bare Ru(0001) surface, reaction Hf(OtBu)4 → C16H35HfO4* + H* (by C-H scission; Hf(OtBu)4 = tetrakis(tert-butoxo)hafnium) at a full inhibitor layer of pyridine (bound by pyridine → pyridine*; 2.5 per nm²), lateral cell area 1.57 nm², under 10 Pa of gas by transition-state theory on r²SCAN+rVV10 (remark: not checked against measurements; the inhibitors move aside, over an unknown barrier; with estimated vibrations) => Arrhenius activation energy for reaction from the adsorbed state (250 °C) 1.47 eV, log10 of the forward prefactor in s⁻¹ at 250 °C, with the adsorbed state as the initial state 11.4, decadic logarithm of the rate coefficient in s⁻¹ for reaction out of the adsorbed state at 250 °C -2.8, log10 of the backward rate constant (s⁻¹) at 250 °C 5.1, log10 of the reaction probability at 250 °C -12.9